Calculated properties

formula, symmetry, case, method, remark, result
MnGaB, Cmmm, -, MACE-MPA-0 (machine-learned potential), without LO-TO splitting, highest zone-center phonon frequency 767 cm-1
NbMo2CrN2, P4mm, +3% biaxial strain in the (001) plane, DFT (PBEsol), -, "energy relative to the unstrained cell 30.52 meV/atom; mean in-plane stress, positive in tension 13.18 GPa"
AgAuSnO2, C2/c, on the lattice of AgAuPbO2, DFT (PBEsol), -, elastic Debye temperature 175.3 K
BaSrSc4O8, P-31m, -, DFT (PBEsol), -, formation energy -3.27 eV/atom
HfPdNiGa, F-43m, -, MACE-MPA-0 (machine-learned potential), -, volume 15.4 Å³/atom
Lu2Nb2SiO9, C2/m, -, r2SCAN meta-GGA, -, calculated smallest direct gap 0.546 eV
PbHg2S3, Cc, on the lattice of CdHg2S3, r2SCAN meta-GGA, -, mean distance to the nearest neighbour 2.449 Å; mean distance from the Pb site to its 4 nearest neighbours 2.854 Å
Ir2InB, Cmcm, -, PET-OMat-S (machine-learned potential), -, bulk modulus 205 GPa
ytterbium oxysulfide (Yb2O2S), P-3m1, at 3 GPa, PET-OMat-S (machine-learned potential), -, bulk modulus 138 GPa
PbSnSTe, P2/m, -, PET-OMAD-S (machine-learned potential), without LO-TO splitting, highest zone-center phonon frequency 183 cm-1
Ru4RhNi, P3m1, at 7.5 GPa, r2SCAN meta-GGA, -, change in volume -2.302 %
MnRh2Pd6, C2/m, -, SevenNet-0 (machine-learned potential), not the ground state, volume 15.0 Å³/atom